DFT results

AgScSe2 (space group P3m1) was studied in PET-OMat-S (machine-learned potential), where its atomic volume equals 24.3 Å³/atom.
Sr2CaBr6 (space group R-3m) was studied in LDA, where its atomic volume equals 31.9 Å³/atom.